First-principles data

Crystal	Space group	Case	Functional	Remark	Result
MgNi	Pm-3m, no. 221	(110) face	RPBE	on (110), next to Ni	barrier to splitting gaseous CH4 in RPBE 1.23 eV; transition-state energy for splitting CH4 in RPBE 1.23 eV
RbCuO	I4/mmm, no. 139	-	derived from HSE06, and from the study of self-trapping (r2SCAN+rVV10, with the carrier's self-interaction removed), with any spin-orbit correction	-	computed band gap, with any spin-orbit shift, less the depth of the self-trapped hole's level 2.20 eV
NaBa2O	Cmme	-	r2SCAN	-	bulk modulus 10 GPa
orthorhombic CaTiO3	Pnma	-	r2SCAN+U	-	net magnetic moment 0.0 μB per atom
Cu2MgGeTe4	I-42m, no. 121	-	r2SCAN+rVV10	-	bulk modulus 53 GPa
thortveitite-type Sc2Ge2O7	C2/m	-	HSE06	-	formation energy -2.7 eV per atom
MgMn5O8	I-4m2, no. 119	(001) face	r2SCAN	-	surface energy 0.7 J/m²
WNiP	P-62m, no. 189	-	OFR2	-	density 12.49 g/cm³; states at Fermi level 0.81 per eV per atom